Calculated properties

C7Ta8Zr3 [No. 164]
functional: DFT (r2SCAN)
resistivity at 300 K of a square wire 8 nm wide in r2SCAN: 39.0 μΩ cm